Calculated properties

* Ni4AgCuSn2 (P4/mmm), -0.5% uniaxial strain along [100]: DFT-PBEsol V/N 13 Å^3/atom